Sr2Rh2Ir in Immm by DFT-r2SCAN => maximum spin moment within an atomic sphere 0.53 Bohr magnetons
Tl₄MnCl₆ in P4/mnc by r²SCAN+U+rVV10 => maximum spin moment within an atomic sphere 4.47 Bohr magnetons, mean spin splitting ⟨ΔEs⟩ of the filled bands (topmost 1 eV) 0.014 eV, average spin splitting in the lowest 1 eV of unoccupied states 0.009 eV, total energy of the lowest non-AM ordering minus that of the lowest AM ordering 0.0 meV per magnetic atom
La₃Ga₂CrO₉ in P3̄m1 by r²SCAN+U => maximum spin moment within an atomic sphere 2.34 Bohr magnetons
CaNiP2O7 in P-1 by r²SCAN+U => maximum spin moment within an atomic sphere 1.74 Bohr magnetons
Sr₃Fe₂TeO₉ in P3̄c1 by r²SCAN+U => maximum spin moment within an atomic sphere 3.84 Bohr magnetons, total energy of the lowest non-AM ordering minus that of the lowest AM ordering -11 meV per magnetic atom
Y₂MnCo₃Ge₄ in P4̄m2 by DFT-r2SCAN => maximum spin moment within an atomic sphere 3.65 Bohr magnetons
CdTcO₄ in C2/c by DFT-r2SCAN => maximum spin moment within an atomic sphere 0.39 Bohr magnetons
LiWMoO₃(PO₄)₂ in Cm by r²SCAN+U => maximum spin moment within an atomic sphere 0.42 Bohr magnetons
NaTiF₄ in Pbcn by r²SCAN+U => maximum spin moment within an atomic sphere 0.69 Bohr magnetons, total energy of the lowest non-AM ordering minus that of the lowest AM ordering 0.0 meV per magnetic atom
Li2Cu2O(SO4)2 in P42/m by r²SCAN+U => maximum spin moment within an atomic sphere 0.70 Bohr magnetons, total energy of the lowest non-AM ordering minus that of the lowest AM ordering -1.9 meV per magnetic atom
K₂FeAlB₂P₄O₁₆(OH)₂ in P1 by r²SCAN+U => maximum spin moment within an atomic sphere 4.05 Bohr magnetons
BaMnMo2O8 in R-3 by r²SCAN+U => maximum spin moment within an atomic sphere 4.23 Bohr magnetons